At the r²SCAN level, InGaS2Te (Cc) shows a mean distance from Ga to its 4 nearest neighbours of 2.395 Å and a mean distance from In to its 4 nearest neighbours of 2.636 Å.

According to r²SCAN, Ga₂B₂AsBi₃ (C2) has a mean distance from Ga to its 4 nearest neighbours of 2.659 Å and a mean distance from B to its 4 nearest neighbours of 2.338 Å.

According to r²SCAN, InGa₃Al₂Sb₆ (Cm) has a mean distance from Ga to its 4 nearest neighbours of 2.673 Å and a mean distance from In to its 4 nearest neighbours of 2.787 Å.

According to HSE06, ordered Al₀.₅Ga₁.₅CO (Fmm2) has a mean distance from Ga to its 4 nearest neighbours of 2.005 Å.